Simulation summary

We ran hybrid DFT (HSE06) on SbB4Br4 [P4/nnc] and found that its calculated minimum vertical gap between the valence and conduction bands is 2.42 eV and its bandgap calculated with spin–orbit coupling (SOC) is 2.13 eV.
When InZr4N3 (10-12) [P6_3/mmc] is calculated with DFT (r2SCAN), the E_vac − E_F is 3.1 eV.